Calculated properties

| Formula | System | Theory | Remark | Result |
|---|---|---|---|---|
| Zr in the Mo Σ17 (530)[001] symmetric tilt GB (bcc) | replacing molybdenum 1.9 Å from the grain-boundary plane, one solute atom for every 0.87 nm² | DFT-r2SCAN | this method missed its lab check | solute binding energy relative to a substitutional site in bulk Mo, negative if bound -0.48 eV |
| aluminum at the coincidence-lattice interface between the (110) face of Mo and the (001) face of TiN | 1 solute per 0.84 nm², 12:10 surface unit cell match, twist angle 26.2°, TiN strain -1.9% and -4.1% | DFT-PBEsol | not checked against measurements; an idealized interface, with no sites tried inside the TiN | lowest segregation energy, referenced to a substitutional site in bulk Mo (negative values favour segregation) 0.01 eV |